{"formula": "tetragonal BaAuP", "sg": "I4̄m2, #119", "xc": "DFT (PBEsol)", "softest optical mode frequency at q = 0 (negative if unstable) [cm⁻¹]": 52.11}